* Sr2MgGa2 [C2/m]: r²SCAN mean Bader charge (Sr) 1.27 e, mean Bader charge (Mg) 1.16 e, mean Bader charge (Ga) -1.85 e